First-principles data

r²SCAN gives the anti-phase boundary on the (112) plane in ZnTe (zinc telluride) (F-43m) (translation state displaced in-plane from the ideal structure, arithmetic mean of two crystallographically distinct boundaries) a normal displacement across the fault (positive for expansion) of 0.266 Å.